Calculated properties

Crystal & Space group & System & Method & Remark & Result \\
\hline
BePb$_4$S$_3$Se$_2$ & I4/mmm & - & r²SCAN & - & hole effective mass m$_h$* harmonically averaged over directions 0.805 mₑ \\
C$_6$H$_4$BClF$_3$PO$_2$ & C2/c & - & r2SCAN+D3(BJ) & doubtful & hole effective mass m$_h$* harmonically averaged over directions 6.752 mₑ \\
LiAg$_2$Cl$_3$ & Cmcm & - & DFT-LDA & - & hole effective mass m$_h$* harmonically averaged over directions 0.597 mₑ; energy per atom referenced to the I4/mmm atomic arrangement -3.936 meV/atom; median photon energy of the optical transitions 7.196 eV \\
Ag$_2$HfTeO$_6$ & R3 & - & r²SCAN & doubtful & hole effective mass m$_h$* harmonically averaged over directions 2.403 mₑ \\
C2H10N2O5 & P21212 & +0.8% biaxial strain in the (100) plane & r2SCAN+D3(BJ) & doubtful & hole effective mass m$_h$* harmonically averaged over directions 4.635 mₑ \\
ordered Sc$_{0.5}$In$_{0.5}$N & P3m1 & [0001] axis strained uniaxially by -2.4% & GGA-PBEsol & - & hole effective mass m$_h$* harmonically averaged over directions 0.425 mₑ \\
C2I4O2Pt2 & C2/c & at 1 GPa & HSE06+D3(BJ) & doubtful & hole effective mass m$_h$* harmonically averaged over directions 1.590 mₑ \\
bcc Ar & Im-3m & - & rVV10 & doubtful & hole effective mass m$_h$* harmonically averaged over directions 2.345 mₑ \\